First-principles data

| crystal | functional | remark | result |
|---|---|---|---|
| CdS0.375Se0.5625Te0.0625–Zn0.5Cd0.5Te heterointerface on a (001) ZnTe substrate | HSE06 + spin-orbit coupling | - | conduction band offset (Zn0.5Cd0.5Te relative to CdS0.375Se0.5625Te0.0625) 0.984 eV; valence band offset (CdS0.375Se0.5625Te0.0625 relative to Zn0.5Cd0.5Te) -0.873 eV; calculated energy gap of CdS0.375Se0.5625Te0.0625 1.43 eV; calculated energy gap of Zn0.5Cd0.5Te 1.54 eV |
| InAs/GaP0.125Sb0.875 on InP(001) | HSE06 + spin-orbit coupling | - | conduction band offset (GaP0.125Sb0.875 relative to InAs) 0.990 eV; valence band offset (InAs relative to GaP0.125Sb0.875) -0.535 eV; calculated energy gap of InAs 0.319 eV; calculated energy gap of GaP0.125Sb0.875 0.773 eV |
| GaAs0.0625Sb0.9375–In0.5Ga0.5As heterointerface on a (001) InP substrate | HSE06 + spin-orbit coupling | - | conduction band offset (In0.5Ga0.5As relative to GaAs0.0625Sb0.9375) -0.807 eV; valence band offset (GaAs0.0625Sb0.9375 relative to In0.5Ga0.5As) 0.771 eV; calculated energy gap of GaAs0.0625Sb0.9375 0.688 eV; calculated energy gap of In0.5Ga0.5As 0.652 eV |
| AlP/In0.4375Ga0.5625As on GaAs(001) | HSE06 + spin-orbit coupling | - | conduction band offset (In0.4375Ga0.5625As relative to AlP) -0.0353 eV; valence band offset (AlP relative to In0.4375Ga0.5625As) -1.07 eV; calculated energy gap of AlP 1.89 eV; calculated energy gap of In0.4375Ga0.5625As 0.784 eV |
| β-Al0.25Ga1.75O3/β-AlGaO3 on β-Al0.25Ga1.75O3(010) | a dielectric-dependent hybrid + spin-orbit coupling | - | conduction band offset (β-AlGaO3 relative to β-Al0.25Ga1.75O3) 0.840 eV; calculated energy gap of β-Al0.25Ga1.75O3 5.31 eV; calculated energy gap of β-AlGaO3 6.19 eV |
| InAs–Al0.625Ga0.375As0.1875Sb0.8125 heterointerface on a (001) Al0.625Ga0.375As0.1875Sb0.8125 substrate | HSE06 + spin-orbit coupling | - | conduction band offset (Al0.625Ga0.375As0.1875Sb0.8125 relative to InAs) 1.36 eV; valence band offset (InAs relative to Al0.625Ga0.375As0.1875Sb0.8125) -0.267 eV; calculated energy gap of InAs 0.305 eV; calculated energy gap of Al0.625Ga0.375As0.1875Sb0.8125 1.40 eV |
| Si0.09375Ge0.90625–Si0.625Ge0.375 heterointerface on a (001) Si0.375Ge0.625 substrate | HSE06 + spin-orbit coupling | - | conduction band offset (Si0.625Ge0.375 relative to Si0.09375Ge0.90625) -0.400 eV; valence band offset (Si0.09375Ge0.90625 relative to Si0.625Ge0.375) 0.448 eV; calculated energy gap of Si0.09375Ge0.90625 0.802 eV; calculated energy gap of Si0.625Ge0.375 0.849 eV |
| GaAs0.5Sb0.5–In0.25Al0.75As heterointerface on a (001) In0.0625Ga0.9375As substrate | HSE06 + spin-orbit coupling | - | conduction band offset (In0.25Al0.75As relative to GaAs0.5Sb0.5) 0.00949 eV; valence band offset (GaAs0.5Sb0.5 relative to In0.25Al0.75As) 0.963 eV; calculated energy gap of GaAs0.5Sb0.5 0.861 eV; calculated energy gap of In0.25Al0.75As 1.83 eV |
| InAs–In0.4375Al0.5625As heterointerface on a (110) InP substrate | HSE06 + spin-orbit coupling | - | conduction band offset (In0.4375Al0.5625As relative to InAs) 0.659 eV; valence band offset (InAs relative to In0.4375Al0.5625As) 0.463 eV; calculated energy gap of InAs 0.375 eV; calculated energy gap of In0.4375Al0.5625As 1.50 eV |
| In0.75Al0.25As/In0.3125Al0.6875As on InP(001) | HSE06 + spin-orbit coupling | - | conduction band offset (In0.3125Al0.6875As relative to In0.75Al0.25As) 0.612 eV; valence band offset (In0.75Al0.25As relative to In0.3125Al0.6875As) 0.218 eV; calculated energy gap of In0.75Al0.25As 0.878 eV; calculated energy gap of In0.3125Al0.6875As 1.71 eV |
| Zn0.3125Cd0.6875Se–MgS0.5Se0.5 heterointerface on a (001) InP substrate | HSE06 + spin-orbit coupling | - | conduction band offset (MgS0.5Se0.5 relative to Zn0.3125Cd0.6875Se) 1.16 eV; valence band offset (Zn0.3125Cd0.6875Se relative to MgS0.5Se0.5) 1.07 eV; calculated energy gap of Zn0.3125Cd0.6875Se 1.56 eV; calculated energy gap of MgS0.5Se0.5 3.79 eV |
| NaNbO3/NaSbO3 on SrTiO3(001) | a dielectric-dependent hybrid + spin-orbit coupling | this method failed a lab check: barrier for electrons | conduction band offset (NaSbO3 relative to NaNbO3) -0.750 eV |
| Zn0.5Cd0.5Se/Cd0.1875Mg0.8125S0.5Se0.5 on Zn0.625Cd0.375Se(001) | HSE06 + spin-orbit coupling | - | conduction band offset (Cd0.1875Mg0.8125S0.5Se0.5 relative to Zn0.5Cd0.5Se) 0.671 eV; valence band offset (Zn0.5Cd0.5Se relative to Cd0.1875Mg0.8125S0.5Se0.5) 0.927 eV; calculated energy gap of Zn0.5Cd0.5Se 1.74 eV; calculated energy gap of Cd0.1875Mg0.8125S0.5Se0.5 3.34 eV |
| In0.5625Al0.1875Ga0.25As/AlAs0.875Sb0.125 on InP(001) | HSE06 + spin-orbit coupling | - | conduction band offset (AlAs0.875Sb0.125 relative to In0.5625Al0.1875Ga0.25As) 0.516 eV; valence band offset (In0.5625Al0.1875Ga0.25As relative to AlAs0.875Sb0.125) 0.139 eV; calculated energy gap of In0.5625Al0.1875Ga0.25As 0.882 eV; calculated energy gap of AlAs0.875Sb0.125 1.54 eV |
| GaAs0.5Sb0.5/GaAs0.0625Sb0.9375 on InP(001) | HSE06 + spin-orbit coupling | - | conduction band offset (GaAs0.0625Sb0.9375 relative to GaAs0.5Sb0.5) 0.355 eV; valence band offset (GaAs0.5Sb0.5 relative to GaAs0.0625Sb0.9375) -0.408 eV; calculated energy gap of GaAs0.5Sb0.5 0.741 eV; calculated energy gap of GaAs0.0625Sb0.9375 0.688 eV |
| In0.875Ga0.125As/Al0.5625Ga0.4375As0.3125Sb0.6875 on In0.375Al0.625As(001) | HSE06 + spin-orbit coupling | - | conduction band offset (Al0.5625Ga0.4375As0.3125Sb0.6875 relative to In0.875Ga0.125As) 1.05 eV; valence band offset (In0.875Ga0.125As relative to Al0.5625Ga0.4375As0.3125Sb0.6875) -0.272 eV; calculated energy gap of In0.875Ga0.125As 0.376 eV; calculated energy gap of Al0.5625Ga0.4375As0.3125Sb0.6875 1.16 eV |